Calculated properties

Crystal & Symmetry & Case & Functional & Remark & Result \\
\hline
gas-phase dissociation HfCl4(NCMe) → HfCl4 + MeCN & - & NCMe: acetonitrile & CCSD(T)//ωB97X-D3(BJ) & not checked against measurements & BDE at 0 K 0.74 eV \\
single Ag atom adsorbed at the B step edge (triangular microfacet) of Al(111) & - & - & transition-state theory on PBEsol with r2SCAN+rVV10's prefactor & the same calculation in r2SCAN+rVV10 missed its lab check on barriers & rate constant k(25 °C) per path for hops along the step's lower edge 26000 s⁻¹; rate constant k(100 °C) per path for hops along the step's lower edge 1e+06 s⁻¹; rate constant k(250 °C) per path for hops along the step's lower edge 6.5e+07 s⁻¹; rate constant k(400 °C) per path for hops along the step's lower edge 6.6e+08 s⁻¹ \\
aqueous [Fe(C2H3O2)(OH)(H2O)4] & - & octahedral, quintet, ligand bound by 1 carboxyl O; ligand, in any protonation state: acetate & B3LYP-D4/C-PCM with no outer waters & - & oxygen–hydrogen bond length for the most positive hydrogen 0.970 angstrom; ZPE 414.9 kJ/mol; number of atoms coordinated to Fe 6 \\
α-quartz GeO2 & P3121 & vacancy of O, net spin 1 μB at charge +1 and 0 μB at charge 0, in a metastable form at charge 0 & HISS & one charge is never the lowest (negative U); such values missed their lab check & energy released on relaxing charge state +1 from the equilibrium geometry of charge state 0 to its own 1.46 eV; Huang–Rhys factor on the q = +1 potential energy surface, starting from the q = 0 structure 54; effective phonon frequency ħΩ for charge state +1 in the +1/0 configuration coordinate diagram 23 meV; energy released on relaxing charge state 0 from the equilibrium geometry of charge state +1 to its own 1.49 eV; Huang–Rhys factor on the q = 0 potential energy surface, starting from the q = +1 structure 52; effective phonon frequency ħΩ for charge state 0 in the +1/0 configuration coordinate diagram 25 meV \\
anatase (titanium(IV) oxide) & - & zinc substitutional on titanium, -1 charge state, S = 1/2, near-C2v symmetry & HSE06 & this charge is never the stable one & total spin population on the O atoms 1.05 electrons; total spin population on the Ti atoms -0.06 electrons; total spin population on the Zn atoms 0.00 electrons \\
a-Al$_{2}$O$_{3}$ (7.2 OH/nm²) & - & C atom (bonded to 3 H and N; one of 8 alike) of intact adsorbed Zr(NMe2)4, coverage = 0.45/nm2 & r2SCAN ΔSCF on r2SCAN+rVV10 geometries & its lab check passed, but had no case like this; one small patch, and a learned potential made the glass; the surface is metastable, as it has a lower form; at best metastable, as a reacted form is lower & C 1s binding energy (referenced to the vacuum level of the adsorbate-free surface, calibrated to one measured line) 290.48 eV \\
clean W(110) surface & - & Si atom (bonded to N and H, and to 3 W of the surface) of intact adsorbed SiH3(NiPr2), coverage = 0.88/nm2 & r2SCAN ΔSCF on r2SCAN+rVV10 geometries & not checked against measurements; partly dissociated, with a bond stretched by over 18%; at best metastable, as a reacted form is lower & vacuum-referenced Si 2p3/2 BE shift (adsorbate-free substrate's work function added) from the gas-phase SiH$_{3}$(NiPr$_{2}$) value for Si with bonds to 3 H and N -1.14 eV; initial-state part of the Si 2p3/2 shift (relative to Si bonded to 3 H and N in gaseous SiH3(NiPr2), after adding the adsorbate-free surface's work function) 1.89 eV; final-state (screening) part of the Si 2p3/2 shift (relative to Si bonded to 3 H and N in gaseous SiH3(NiPr2), after adding the adsorbate-free surface's work function) -3.03 eV \\
HfC & Fm-3m & Ga on C's site & PBEsol on r2SCAN geometries & not checked against measurements & dissolution energy of Ga with bulk Ga and diamond as reference states 3.68 eV \\
tetragonal MgZnSe$_{2}$ & P$\bar{4}$m2 & vanadium substitutional on magnesium, alloy with an ordered atomic arrangement & HSE06 & - & r$_{min}$(V–Se), charge state q = +1 2.43 angstrom; V displacement from the ideal lattice site, charge state +1 0.01 angstrom; r$_{min}$(V–Se), charge state q = 0 2.53 angstrom; V displacement from the ideal lattice site, charge state 0 0.13 angstrom \\
c-boron nitride & - & titanium substitutional on boron, total spin moment of 0 μB in the +1 charge state and 1 μB in the 0 charge state & r2SCAN & such energies were too low in their lab check & vertical luminescence energy for conduction-band electron capture, initial defect charge +1 1.58 eV; vertical defect-to-conduction-band transition energy, initial charge 0 2.57 eV; classical (Franck-Condon) emission energy for radiative hole capture at charge 0 2.43 eV; vertical photoionisation energy for hole release from charge state +1 3.42 eV \\
clean Ir(111) surface & - & N atom (bonded to 2 C and Al, and to Ir of the surface; one of 2 alike) of intact adsorbed Al(NMe2)3, coverage = 0.98/nm2 & r2SCAN on r2SCAN+rVV10 geometries & - & initial-state Bader charge of N (no core hole) -1.30 e; Bader atomic charge q(N) in the core-hole final state, hole charge counted -1.24 e; number of electrons gained by the adsorbate on core-hole formation from Bader analysis, which overestimates the charge transfer 0.62 \\
amorphous Si$_{3}$N$_{4}$ with surface densities of 4.3 F per nm² and 4.3 NH per nm² & - & surface N atom (bonded to H and 2 Si, and to Hf of the adsorbate; 0.7 Å below the adsorbate-free surface's top heavy atom) beside intact adsorbed Hf(NMe2)4, coverage = 0.86/nm2 & r2SCAN on r2SCAN+rVV10 geometries & one small patch, and a learned potential made the glass; the surface is metastable, as it has a lower form & initial-state Bader charge of N (no core hole) -1.96 e; Bader atomic charge q(N) in the core-hole final state, hole charge counted -1.59 e \\
Ta_Si at the (112)[1$\bar{1}$0] symmetric tilt grain boundary in C11b WSi$_{2}$ & - & preferred segregation site, areal solute density 1/0.82 nm⁻² & r2SCAN & - & minimum Ta-Si distance from the solute 2.57 angstrom; minimum Ta-W distance from the solute 2.73 angstrom; Bader charge of the Ta solute 1.12 e; V$_{Vor}$(Ta solute) 17.5 Å^3 \\
hexagonal Ru (elemental ruthenium) & P6$_{3}$/mmc & solute W on the (0001) surface, unreconstructed vicinal (01$\bar{1}$9) surface, close-packed A-type step (square microfacet), alternating A and B steps, average terrace width 10.5 Å, one W per 8.1 Å of step length, W adatom at an fcc hollow site on the terrace & PBEsol & - & magnetic moment on the W atom 0.0 μ_B \\
single Co atom adsorbed on the bare ($\bar{1}$11) surface of monoclinic ZrO$_{2}$ & - & without surface reaction & HSE06+D3(BJ)//r2SCAN+rVV10 & the same calculation in r2SCAN+rVV10 missed its lab check; rests on an intact structure that is metastable against reacting with the surface & energy gain on adsorption of an isolated atom, E(slab) + E(free atom) − E(adatom/slab) 1.53 eV \\
monoclinic HfO2 & P21/c & Lu on Hf's site next to Sc on Hf's site, charge -1, spin 1/2, about C1 symmetry, nucleus: Hf with 7 O at 2.03 to 2.27 Å, 3.87 Å from the atom with the most spin & HSE06 & this charge is never the stable one & spin density integrated over the atom's Voronoi cell 0.000 electrons \\